DFT results

CdI2-type cobaltous bromide by LDA, Reuss's bound, as under hydrostatic pressure => bulk modulus 26 GPa; vs lab value: bulk modulus 24.9 GPa